Simulation summary

Compound, System, Functional, Remark, Result
F interstitial in amorphous In-Ga-O (In:Ga = 1:1), "EF = E_CBM, μ = ½E(F2)", HSE06, a learned potential made the glass; not checked against measurements, standard deviation over sites of the formation energy (charge -1) 0.16 eV
RP Sr5Ti4O13, "(001) film at +2% biaxial strain, space group Cmc21, the ideal Ruddlesden-Popper cell's axes a ≤ b", r2SCAN+rVV10, "not checked against measurements; the cell is polar, so this may be a frozen ferroelectric's response", ionic polarization from formal charges 17.8 μC/cm²